Calculated properties

| Crystal | System | Method | Remark | Gibbs free energy of the reactant complex relative to the separated reactants at 25 °C [kJ/mol] | ΔG at 25 °C from the separated reactants to the first transition state (Si–O bond formation with hydrogen transfer) [kJ/mol] | ΔGIM relative to the sum of the isolated reactants (adduct intermediate, T = 25 °C) [kJ/mol] | ΔG‡(TS2) with respect to the separated reactants for Si–O bond scission at 25 °C [kJ/mol] | ΔG of the product complex vs. separated reactants (25 °C) [kJ/mol] |
|---|---|---|---|---|---|---|---|---|
| aqueous-phase OH⁻-induced scission of the silicon–oxygen bond in SiF3-OPO(OH)2 (a cluster representing phosphorus-doped silica glass) | 3 additional explicit H₂O, etchant at 1 mol L⁻¹, associative reaction path | ωB97M-V/SMD//B3LYP-D4 | this method missed its lab check | -92.9 | -85.2 | -133.4 | -105.1 | -130.6 |